PBEsol run on monoclinic Ni5Co2Pt4 in Cm, lattice fixed to that of Ni5Co2Cu4 finished: density of states within about 0.4 eV of the Fermi energy = 1.228 states/eV per atom, spin polarization around the Fermi energy = -38.20 %, maximum atom-resolved spin moment = 1.688 μB
r2SCAN+D3(BJ) run on monoclinic SbSc3Se6 in P21/m finished: calculated band gap Eg = 1.2 eV
r2SCAN run on Cs4RbAuO2Te in P4/mmm finished: G_Hill = 8.60 GPa, E_VRH = 22.59 GPa, stiffness matrix element C11 = 35.66 GPa, stiffness matrix element C12 = 8.34 GPa, stiffness matrix element C13 = 12.64 GPa
PBEsol+DMFT run on cubic Co8TiMn3Ga4 in Pm-3m finished: calculated band gap Eg = 0.0 eV
BEEF-vdW run on CoCu3 in P4/nmm finished: density of states within about 0.2 eV of the Fermi energy = 0.542 states/eV per atom, spin polarization around the Fermi energy = -44.52 %
PBEsol run on orthorhombic ordered MnSe0.5Te0.5 in Pmmn, +1% (001) biaxial strain (remark: not the ground state) finished: volume = 20 A^3/atom
PBEsol run on Li5NBr2 in Immm, -1.5% biaxial strain in the (001) plane finished: strain energy = 2.099 meV atom⁻¹, average in-plane stress (tensile positive) = -1.187 GPa
PET-MAD-S 1.6 (machine-learned potential) run on monoclinic ordered CdSiSb1.5P0.5 in C2 finished: G_Hill = 26.27 GPa, E_VRH = 67.85 GPa, ν_VRH = 0.291, polycrystalline longitudinal elastic wave velocity vl = 4.194 km s⁻¹, transverse sound velocity vt of the polycrystalline aggregate = 2.276 km s⁻¹, Debye temperature ΘD from the average sound velocity = 249.8 K
rVV10 run on VW2Se4Te2 in P3m1 finished: ΔEf = -0.3 eV per atom
optB88-vdW run on TiPt2Se5Te in Cm finished: calculated band gap Eg = 0.2 eV
MACE-MPA-0 (machine-learned potential) run on monoclinic ScTa5 in C2/m finished: G_Hill = 35.86 GPa, E_VRH = 99.09 GPa, ν_VRH = 0.382, polycrystalline longitudinal elastic wave velocity vl = 3.660 km s⁻¹, transverse sound velocity vt of the polycrystalline aggregate = 1.601 km s⁻¹, Debye temperature ΘD from the average sound velocity = 202.5 K
rVV10 run on monoclinic C4Se6 in P21/c, 1 GPa finished: maximum first-shell C–neighbour separation r_max = 1.902 angstrom, volumetric strain = -5.178 %
r2SCAN+D3(BJ) run on tetragonal Zr3Pt4Sb4 in I-42m (remark: without LO-TO splitting) finished: highest Γ-point phonon frequency = 238 cm^-1
PBEsol+DMFT run on Ti6ZnSn in P4/mmm finished: largest local d moment surviving at long times in the paramagnet = 0.289 μB, largest instantaneous d-shell moment m_inst = 1.712 μB, effective mass enhancement = 1.299
MS1 run on trigonal MoSn3Se8 in P3m1 finished: calculated band gap Eg = 0.0 eV
rVV10 run on triclinic C7H7NO3Se in P-1 finished: effective mass of electrons = 2.68 m_e
rev-vdW-DF2 run on orthorhombic RuCoNiCu2Al5 in Amm2, -3.6% uniaxial deformation along [001] finished: density of states within about 0.2 eV of the Fermi energy = 0.287 states/eV per atom, maximum atom-resolved spin moment = 0.000 μB
PET-OMat-S (machine-learned potential) run on W4Nb3ReSn4 in Amm2 finished: bulk modulus B0 = 124 GPa
PBEsol run on Ge3Si3C2 in Pm finished: calculated band gap Eg = 0.0 eV
PBEsol run on rhombohedral Sb4Al3P6As in R3m finished: density of states within about 0.4 eV of the Fermi energy = 0.270 states/eV per atom
r2SCAN run on tetragonal FePt2Ni in P4/mmm finished: volume = 14 A^3/atom
r2SCAN run on monoclinic RbAu3S2 in C2/m finished: mass density = 7.302 g/cm3, average nearest-neighbor distance = 2.487 angstrom, a-axis length = 19.95 angstrom, lattice constant b = 4.425 angstrom, c lattice constant = 8.347 angstrom, interaxial angle β in the conventional cell = 113.9 °
HSE06 run on rhombohedral Co2ZnSn4 in R-3m finished: density of states within about 0.2 eV of the Fermi energy = 0.343 states/eV per atom
MACE-MPA-0 (machine-learned potential) run on HfNi7 in P-6m2 finished: volume = 12 A^3/atom